1. Fm-3m Cu(110) on R-3m RbTmO2(10-14), fit 2: r2SCAN+rVV10 d_min (film–substrate) 1.98 Å, dipole-induced potential shift at the interface 3.16 eV
2. NiSi3P4(102)/tetragonal ZrO2(100) interface: r2SCAN+rVV10 with HSE06 band edges valence band discontinuity ΔEv (positive if higher in NiSi3P4) 4.65 eV, conduction band discontinuity ΔEc (positive if higher in NiSi3P4) -0.127 eV
3. BaMg2P2(10-11)/AgGaSe2(110) interface: r2SCAN+rVV10 with HSE06 band edges valence band discontinuity ΔEv (positive if higher in BaMg2P2) 0.441 eV, conduction band discontinuity ΔEc (positive if higher in BaMg2P2) 0.808 eV
4. As(0001) covered by W2C(111): r2SCAN+rVV10 work per unit area to separate the interface into two free surfaces 2.49 J/m², d_min (film–substrate) 2.46 Å, contact potential difference (CPD) 0.0163 eV
5. ferroelectric orthorhombic HfO2(100) covered by SrN2O6(100): r2SCAN+rVV10 work per unit area to separate the interface into two free surfaces 0.697 J/m², d_min (film–substrate) 2.29 Å, dipole-induced potential shift at the interface -0.280 eV
6. WSe2 on SnS2: r2SCAN+rVV10 with HSE06 band edges (remark: this method failed a lab check: barrier for holes) valence band discontinuity ΔEv (positive if higher in SnS2) -2.09 eV
7. SnF3(110) covered by NbB2(10-11): r2SCAN+rVV10 with HSE06 band edges (remark: this method failed a lab check: a barrier's change between two metals on one substrate) n-type Schottky barrier 2.39 eV, p-type Schottky barrier 1.58 eV
8. MgAl2C2(0001)/Cu2O(111) interface: r2SCAN+rVV10 with HSE06 band edges valence band discontinuity ΔEv (positive if higher in MgAl2C2) 0.113 eV, conduction band discontinuity ΔEc (positive if higher in MgAl2C2) 0.687 eV
9. Ti5Ge3/Ge(111): r2SCAN with HSE06 band edges n-type Schottky barrier 0.599 eV, p-type Schottky barrier 0.0536 eV
10. Ti(0001)–BaO-terminated BaZrO3(001) interface: r2SCAN+rVV10 vertical distance across the interface 2.47 Å
11. BaH2(100) covered by Sn(110): r2SCAN+rVV10 d_min (film–substrate) 1.85 Å, dipole-induced potential shift at the interface 0.787 eV
12. PbSe(111) covered by Al(111), coincidence cell 3: r2SCAN+rVV10 with HSE06 band edges (remark: this method failed a lab check: a barrier's change between two metals on one substrate) p-type Schottky barrier 0.0853 eV
13. zirconium tin carbide MAX phase (P63/mmc): r²SCAN magnetization M 0.0 μB per atom
14. Bi(0001)–SrO-terminated SrTiO3(001) interface: r2SCAN+rVV10 with HSE06 band edges n-type Schottky barrier 2.18 eV
15. V5Si3(100) covered by hexagonal Co(10-11): r2SCAN+rVV10 work per unit area to separate the interface into two free surfaces 4.76 J/m², d_min (film–substrate) 2.24 Å, contact potential difference (CPD) 1.12 eV
16. Mg2PN3(100) covered by Ir3Ge7(110): r2SCAN+rVV10 d_min (film–substrate) 2.04 Å, dipole-induced potential shift at the interface 2.55 eV
17. cubic ZrO2(110) covered by Nb5Se4(100), coincidence cell 2: r2SCAN+rVV10 (remark: this method failed a lab check: work of separation) work per unit area to separate the interface into two free surfaces 0.679 J/m²
18. BiGaO3(001)/GaP(110) interface: r2SCAN+rVV10 with HSE06 band edges valence band discontinuity ΔEv (positive if higher in BiGaO3) -1.77 eV, conduction band discontinuity ΔEc (positive if higher in BiGaO3) -1.05 eV
19. Li on InGaAs2(001): r2SCAN with HSE06 band edges (remark: this method failed a lab check: a barrier's change between two contacts on one III–V crystal; this method failed a lab check: a barrier's change between two nitrides or other such compounds on Si or Ge) n-type Schottky barrier -0.465 eV, p-type Schottky barrier 0.984 eV
20. AlN/GaN heterojunction on a (0001) AlN substrate: HSE06 with spin–orbit coupling conduction band discontinuity ΔEc (positive if higher in GaN) -1.42 eV, computed band gap Eg of AlN 5.64 eV, computed band gap Eg of GaN 3.32 eV [measured: the interface of AlN with GaN: conduction band offset = 1.8 eV (in size, approximate value)]
21. YF3(010) covered by TiAlN2(110) [rock salt (100)]: r2SCAN+rVV10 with HSE06 band edges (remark: this method failed a lab check: a barrier's change between two metals on one substrate) n-type Schottky barrier 1.95 eV, p-type Schottky barrier 8.37 eV
22. Sb(0001)–brookite-structured TiO2(110) interface: r2SCAN+rVV10 (remark: this method failed a lab check: a work of adhesion's change between two substrates) reversible work per unit area to separate the interface into two free surfaces 0.340 J/m², min(W_sep, 2γ_metal) 0.338 J/m², contact angle θ 82.8 °
23. HfMoN (P4/nmm): r²SCAN enthalpy of formation -1.3 eV per atom
24. Ba3SiO5(112) covered by BaF2(110): r2SCAN+rVV10 work per unit area to separate the interface into two free surfaces 0.922 J/m², d_min (film–substrate) 2.55 Å, dipole-induced potential shift at the interface 1.10 eV
25. Pt(001)–YTaO4(−111) interface: r2SCAN+rVV10 with HSE06 band edges n-type Schottky barrier 2.66 eV
26. ferroelectric orthorhombic HfO2(100) covered by bcc W(100): r2SCAN+rVV10 (remark: this method failed a lab check: work of separation) work per unit area to separate the interface into two free surfaces 2.85 J/m²
27. Im-3m Na(110) on Pmmn Cu3Sn(100), fit 2: r2SCAN+rVV10 work per unit area to separate the interface into two free surfaces 1.17 J/m², d_min (film–substrate) 2.72 Å, contact potential difference (CPD) -1.86 eV
28. Sr4P2O(101) covered by YCu5(10-10): r2SCAN+rVV10 d_min (film–substrate) 2.30 Å, dipole-induced potential shift at the interface 2.53 eV
29. NiSi2 on CdTe(001): r²SCAN specific interfacial energy 1.07 J/m²
30. Cu3VSe4(100) covered by Ir(110), coincidence cell 3: r2SCAN+rVV10 (remark: this method failed a lab check: work of separation) work per unit area to separate the interface into two free surfaces 1.95 J/m²
31. bilayer with CdCl2 on top of ZrSeS: HSE06 with r2SCAN's spin-orbit shift computed band gap Eg of ZrSeS 1.38 eV, computed band gap Eg of CdCl2 5.39 eV
32. InAs(110)/BaZrO3(110) interface: r2SCAN+rVV10 with HSE06 band edges valence band discontinuity ΔEv (positive if higher in InAs) 3.17 eV, conduction band discontinuity ΔEc (positive if higher in InAs) -1.21 eV